Calculated properties

At the optB88-vdW level, Sc$_{2}$B$_{2}$AlN$_{5}$ (R3m) shows a calculated direct band gap of 1.467 eV.